At the HISS level, oxygen vacancy in amorphous InGaZnO4 (cooling rate 3 K/ps) (realization no. 4 of the 168-atom cell) (remark: a learned potential made the glass; not checked against measurements) shows a thermodynamic (+2/0) level measured downwards from the conduction band minimum, with the site optimized separately for each charge state of -0.15 eV.